Crystal  Symmetry  Case  Method  Remark  Result
gaseous CdBr  -  name: cadmium monobromide  ωB97X-D3(BJ)  -  Cd–Br distance 2.482 Å
θ-alumina  #12  Al vacancy adjacent to the O vacancy, charge -2, spin 1/2, on the Al site with 4 O at a mean 1.77 Å and the O site with 3 Al at a mean 1.83 Å, about Cs symmetry, nucleus: Al with 6 O at 1.81 to 2.08 Å, part of the defect, 7.49 Å from the atom with the most spin  DD-PBE0 on HSE06 geometries  -  ²⁷Al nuclear quadrupole coupling constant (NQCC) -12.1 MHz; net unpaired spin inside the atomic Voronoi polyhedron 0.000 electrons
clean Ru(0001)  -  etch step CF4(g) → CF3 (on 1 Ru) + F (on 3 Ru) (CF4 breaking its C-F bond), surface area of 1.01 nm² per cell  r²SCAN+rVV10  -  ΔZPE of activation from the adsorbed state -0.10 eV; change in zero-point energy from the separated reactants to the transition state -0.09 eV; ZPE contribution to the adsorption energy of the unreacted adsorbed state 0.01 eV; ΔE$_{ZPE}$ for the reaction, from isolated reactants to product -0.08 eV
gaseous WI2  -  name: tungsten diiodide  ωB97X-D3(BJ)  -  tungsten–iodine distance (centre to ligand) 2.576 Å; bond angle ∠(I–W–I) 139 degrees
H-decorated asymmetric Σ75 (3 $\bar{4}$ 0)/(2 $\bar{1}$1 10) grain boundary (52.2°) in bcc W  -  energetically lowest configuration sampled, 2.66 solute atoms per square nanometre  r²SCAN + Landauer transport  this method missed its lab check on pure metals' clean boundaries  solute-induced increase in specific grain boundary resistance 0.014 fΩ m²; areal resistance 1.64 fΩ m²; average electron reflection coefficient, incident from the (3 $\bar{4}$ 0) grain 57.0 %; average electron reflection coefficient, incident from the (2 $\bar{1}$1 10) grain 57.4 %; areal Landauer conductance 0.3490 ×10¹⁵ S/m²
β-silicon nitride  #176  C at the Si position adjacent to O at the N position, charge +1, Cs symmetry, atom: the defect's O, with 2 Si as neighbours  DFT-r2SCAN  -  largest wavenumber from the one-atom partial Hessian (rest of the lattice frozen) 877 cm⁻¹; single-atom vibrational frequency along the axis of intermediate stiffness with all other atoms frozen 528 cm⁻¹; single-atom vibrational frequency in the softest direction with all other atoms frozen 365 cm⁻¹
H adsorbed on the clean a-HfO$_{2}$ surface  -  surface coverage 0.84 /nm²  r²SCAN+rVV10  one small patch, and a learned potential made the glass  shortest adsorbate–surface H–O distance 0.96 Å
Si(100)-(2×1), with one H on each dimer atom  -  band of the Si-H stretch of SiH bonded to three Si (one mode per cell) at the reacting site after the step Si-H* + MoO2Cl2 → Si-MoO2Cl* + HCl, 1.2 nm² cell  r²SCAN+rVV10  not checked against measurements; this method's intensities are noisy on Si and Ge, and weak ones by twofold or more; the product may have lower forms  per-cell infrared absorption intensity for light polarized normal to the surface 8.1 km/mol